DFT results

Compound	Symmetry	Case	Theory	Remark	Highest zone-center phonon [cm⁻¹]
Sc-Nb-Mn compound Sc3NbMn4	Pmmm	-	MACE-MPA-0 (machine-learned potential)	without LO-TO splitting	189
Pt-Cu-Al compound Pt2Cu3Al2	R3m	-	PET-OMAD-S (machine-learned potential)	without LO-TO splitting	342
La2CoPtGa4Al8	I4/mmm	-	PET-OMat-S (machine-learned potential)	without LO-TO splitting	333
C7H5N3S6	P-1	-	rVV10	without LO-TO splitting	3114
B1 yttrium monoselenide	-	at a pressure of 3 GPa	DFT-PBEsol	without LO-TO splitting	226
As3B2In4Sb3	P-4m2	-	PET-MAD-S 1.6 (machine-learned potential)	without LO-TO splitting	525
TaSiC2	R3m	-	r2SCAN+rVV10	without LO-TO splitting	824
GdSc2ZnN (gadolinium scandium zinc nitride)	P4/mmm	-	hybrid DFT (HSE06)	without LO-TO splitting	439
germanium carbide (GeC)	P63/mmc	-	vdW-DF2	without LO-TO splitting	778
CsAcSe2 (cesium actinium selenide)	P63/mmc	-	DFT-PBEsol	without LO-TO splitting	164
Ta-Ru-Ni-Al compound Ta4Ru2NiAl9	P4mm	-	hybrid DFT (HSE06)	without LO-TO splitting	391
Mg2Cd5Te7	R3m	-	PET-MAD-S 1.6 (machine-learned potential)	without LO-TO splitting	276
SrPtH4 (strontium platinum hydride)	Immm	-	PET-OMat-S (machine-learned potential)	without LO-TO splitting	2075
TlInO2 (thallium indium oxide)	Ima2	-	MACE-MPA-0 (machine-learned potential)	without LO-TO splitting	582
Mn-Fe compound MnFe4	C2/m	-	MEAM (force field)	without LO-TO splitting	271
Ag5In4	I4/mmm	-	PET-OMAD-S (machine-learned potential)	without LO-TO splitting	154
CdIn2GeBi4	I-42m	-	MACE-MPA-0 (machine-learned potential)	without LO-TO splitting	160
MgHg4Zn3Se8	P3m1	-	PET-MAD-S 1.6 (machine-learned potential)	without LO-TO splitting	310
Rh-Mg-Al compound Rh5MgAl4	P4/mmm	-	PET-OMat-S (machine-learned potential)	without LO-TO splitting	386
BaSrSb2O6	Cm	-	MACE-MPA-0 (machine-learned potential)	without LO-TO splitting	602
Ag2In2STe3	C2	-	MACE-MPA-0 (machine-learned potential)	without LO-TO splitting	267
Ag-Zn compound AgZn5	F-43m	-	hybrid DFT (HSE06)	without LO-TO splitting	308
Rh-Pt-Ag-Al compound RhPtAgAl	F-43m	-	PET-OMat-S (machine-learned potential)	without LO-TO splitting	200
Ca-Hf-Rh compound Ca3HfRh8	P3m1	-	MACE-MPA-0 (machine-learned potential)	without LO-TO splitting	247